crystal; space group; case; method; result
ScNi4Cu; No. 216; at 6 GPa; r²SCAN+rVV10; mean density of states in a window of roughly ±0.2 eV centred on E_F 0.961 states/eV per atom
Hf2Nb2N3; I4/mmm; -; optB86b-vdW; mean density of states in a window of roughly ±0.2 eV centred on E_F 0.439 states/eV per atom
LaAgGa2Al; No. 44; -; DFT-LDA; mean density of states in a window of roughly ±0.2 eV centred on E_F 0.249 states/eV per atom
Pd5SnSe2; No. 139; +3% biaxial strain in the (001) plane, other dimensions held; rVV10; "mean density of states in a window of roughly ±0.2 eV centred on E_F 0.565 states/eV per atom; ⟨σ_∥⟩ (tension positive) 3.273 GPa"
NbTa3; No. 131; on the lattice of NbW3; HSEsol+SOC; mean density of states in a window of roughly ±0.2 eV centred on E_F 0.686 states/eV per atom
1T-niobium(IV) selenide; -; at 4 GPa; r²SCAN+D3(BJ); "mean density of states in a window of roughly ±0.2 eV centred on E_F 0.534 states/eV per atom; Fermi velocity averaged over the Fermi surface 5.139 10⁵ m/s"
Sc4P3Se; No. 221; -; r2SCAN meta-GGA; mean density of states in a window of roughly ±0.2 eV centred on E_F 0.202 states/eV per atom
Mn2GaBi3; No. 115; -; DFT-LDA; "mean density of states in a window of roughly ±0.2 eV centred on E_F 0.674 states/eV per atom; DOS spin polarization near E_F -41.25 %; maximum site-projected spin moment 3.559 μ_B"
HfTa2VC3; No. 160; -; r2SCAN meta-GGA; mean density of states in a window of roughly ±0.2 eV centred on E_F 0.625 states/eV per atom
PdCu; No. 166; -; DFT (PBEsol); "mean density of states in a window of roughly ±0.2 eV centred on E_F 0.482 states/eV per atom; Fermi velocity averaged over the Fermi surface 6.227 10⁵ m/s; Drude plasma energy ħω_p averaged over directions 6.694 eV; Drude plasma frequency for light polarized in the basal plane 7.055 eV; Drude plasma energy ħω_p along the c axis 5.905 eV; orientationally averaged ρλ figure of merit 8.001 10⁻¹⁶ Ω m²"
LaRhAs; No. 109; -2.25% biaxial strain in the (001) plane, other dimensions held; HSE06 hybrid DFT; "mean density of states in a window of roughly ±0.2 eV centred on E_F 0.381 states/eV per atom; strain energy per atom 16.74 meV/atom; ⟨σ_∥⟩ (tension positive) -5.786 GPa"
ScRhAu2; No. 123; -; HSE06 hybrid DFT; mean density of states in a window of roughly ±0.2 eV centred on E_F 0.142 states/eV per atom